First-principles data

When the reaction MoO2Cl2* → MoOCl2* + O* on Mo(110) precovered with 10.7 H per nm² (1.12 nm² cell) is calculated with r2SCAN+rVV10//rev-vdW-DF2 (remark: the same calculation in rev-vdW-DF2 missed its lab check on clean surfaces' barriers; the layer rearranges into a higher form than its reference, and a lower one may exist; it may split as it lands), the forward activation barrier from the adsorbed reactant is 0.24 eV.
When the reaction N2H4* → 2 NH2* on Ru(0001) precovered with 1.9 (EtCp) per nm² (surface cell area 1.59 nm²) is calculated with r2SCAN+rVV10//rev-vdW-DF2 (remark: the same calculation in rev-vdW-DF2 missed its lab check on clean surfaces' barriers), the forward activation barrier from the adsorbed reactant is 0.33 eV and the reverse barrier referenced to the products adsorbed separately is 2.24 eV.
When the reaction CHC* → CH* + C* on Si-terminated C54-TiSi2(111) is calculated with RPBE//rev-vdW-DF2 (remark: the surface itself rearranges), the forward activation barrier from the adsorbed reactant is 0.84 eV.
When the elementary step CHC(O)O* + * → CO2* + CH* on Rh(111) is calculated with optB88-vdW//rev-vdW-DF2 (remark: the same calculation in rev-vdW-DF2 missed its lab check), the forward activation barrier from the adsorbed reactant is 0.42 eV.
When the loss of one H atom from adsorbed BHCl to the Ir(111) surface, leaving BCl* and H* is calculated with r2SCAN+rVV10//rev-vdW-DF2 (remark: the same calculation in rev-vdW-DF2 missed its lab check; the saddle is mainly another motion than the bond's breaking), the forward activation barrier from the adsorbed reactant is 0.11 eV.
We ran rev-vdW-DF2 on CH2NH2* → CH2* + NH2* on Si-terminated tetragonal MoSi2(112) (remark: this method missed its lab check) and found that its forward activation barrier from the adsorbed reactant is 1.01 eV.
We ran RPBE//rev-vdW-DF2 on the reaction Ti(CH3CH(CH2)CH3)CpCl2* → Ti(CH3C(CH2)CH3)CpCl2* + H* on Al-terminated γ-TiAl(110) (remark: may include the slab's own magnetism; the barrier may be too low, as DFT didn't follow the whole path; the barrier may be far too high, as the path may not begin at the reactant's lowest pose) and found that its forward activation barrier from the adsorbed reactant is 0.81 eV.